{"formula": "rock-salt lanthanum arsenide", "sg": "Fm-3m", "xc": "r2SCAN+rVV10", "shear modulus [GPa]": 45, "Young's modulus [GPa]": 112}
{"formula": "NOP2ScThZr", "sg": "R3m", "xc": "r2SCAN", "shear modulus [GPa]": 73, "Young's modulus [GPa]": 185}
{"formula": "antiperovskite AlLa3N", "xc": "r2SCAN", "shear modulus [GPa]": 45, "Young's modulus [GPa]": 112}
{"formula": "TiNb3S6", "sg": "P6322", "xc": "r2SCAN", "shear modulus [GPa]": 71, "Young's modulus [GPa]": 170}
{"formula": "Al3LaPd2", "sg": "P6/mmm", "xc": "r2SCAN", "shear modulus [GPa]": 57, "Young's modulus [GPa]": 146}
{"formula": "AlRhScZn", "sg": "F-43m", "xc": "r2SCAN", "shear modulus [GPa]": 39.8, "Young's modulus [GPa]": 109}
{"formula": "Hf5Mn11Nb2Zr", "sg": "Pm", "xc": "r2SCAN", "shear modulus [GPa]": 81, "Young's modulus [GPa]": 191}
{"formula": "Li3MgNi3O8Ru", "sg": "P2", "xc": "r2SCAN+U", "shear modulus [GPa]": 80, "Young's modulus [GPa]": 201}
{"formula": "MnFeN2", "sg": "I-42d", "xc": "r2SCAN", "shear modulus [GPa]": 56, "Young's modulus [GPa]": 152}
{"formula": "C2Mn2Ti2W", "sg": "I4/mmm", "xc": "PBEsol", "shear modulus [GPa]": 142, "Young's modulus [GPa]": 356}
{"formula": "Li4O5Se", "sg": "C2/c", "xc": "r2SCAN", "shear modulus [GPa]": 43, "Young's modulus [GPa]": 109}
{"formula": "BiO4Os", "sg": "Cmcm", "xc": "r2SCAN", "shear modulus [GPa]": 61, "Young's modulus [GPa]": 160}
{"formula": "Mn2O6ScW", "sg": "P1", "xc": "r2SCAN+U", "shear modulus [GPa]": 72, "Young's modulus [GPa]": 191}
{"formula": "GaIrZn", "sg": "C2/c", "xc": "r2SCAN+rVV10", "shear modulus [GPa]": 75, "Young's modulus [GPa]": 199}
{"formula": "FeSi2", "sg": "Fm-3m", "xc": "r2SCAN", "shear modulus [GPa]": 37, "Young's modulus [GPa]": 104, "experiment": "FeSi2 (Cmce): Young's modulus 205 GPa"}
{"formula": "MnPd2", "sg": "P4/mmm", "xc": "r2SCAN", "shear modulus [GPa]": 66, "Young's modulus [GPa]": 174}
{"formula": "GdLuO3", "sg": "Pnma", "xc": "r2SCAN", "shear modulus [GPa]": 74, "Young's modulus [GPa]": 192}
{"formula": "Ga2Ge2O8Sr", "sg": "P21/c", "xc": "r2SCAN", "shear modulus [GPa]": 29, "Young's modulus [GPa]": 77}
{"formula": "CoLu", "sg": "I41/amd", "xc": "r2SCAN", "shear modulus [GPa]": 35, "Young's modulus [GPa]": 91}
{"formula": "tetradymite-type Sb2Te2Se", "sg": "R-3m", "xc": "r2SCAN+rVV10", "shear modulus [GPa]": 20, "Young's modulus [GPa]": 49}
{"formula": "Cu4O8Ti3", "sg": "R-3m", "xc": "r2SCAN", "shear modulus [GPa]": 52, "Young's modulus [GPa]": 140}
{"formula": "Mo4CH2", "sg": "Pbam", "xc": "r2SCAN", "shear modulus [GPa]": 172, "Young's modulus [GPa]": 429}
{"formula": "Fe5NaO8", "sg": "P4332", "xc": "r2SCAN+U", "shear modulus [GPa]": 75, "Young's modulus [GPa]": 198}
{"formula": "N2S2SeY4", "sg": "C2/m", "xc": "r2SCAN", "shear modulus [GPa]": 45, "Young's modulus [GPa]": 114}
{"formula": "Al2Co", "sg": "Pnma", "xc": "r2SCAN", "shear modulus [GPa]": 83, "Young's modulus [GPa]": 209}
{"formula": "germanium dioxide", "sg": "Fd-3m", "xc": "r2SCAN", "shear modulus [GPa]": 93, "Young's modulus [GPa]": 227, "experiment": "GeO2 (amorphous): shear modulus 18.7 GPa (glass, listed for glass transition range), Young's modulus 43 GPa"}
{"formula": "antifluorite dirhodium phosphide", "xc": "r2SCAN", "shear modulus [GPa]": 93, "Young's modulus [GPa]": 247}
{"formula": "HLi3O5W", "sg": "P1", "xc": "r2SCAN", "shear modulus [GPa]": 41, "Young's modulus [GPa]": 102}
{"formula": "Mn2O7Os2", "sg": "I4122", "xc": "r2SCAN", "shear modulus [GPa]": 87, "Young's modulus [GPa]": 218}
{"formula": "LaMg2O6Ta", "sg": "P21", "xc": "r2SCAN", "shear modulus [GPa]": 66, "Young's modulus [GPa]": 173}
{"formula": "CoSb2Sc3Zr3", "sg": "P-62m", "xc": "PBEsol", "shear modulus [GPa]": 43, "Young's modulus [GPa]": 113}
{"formula": "Fe3GaO6", "sg": "Pna21", "xc": "r2SCAN+U", "shear modulus [GPa]": 68, "Young's modulus [GPa]": 182}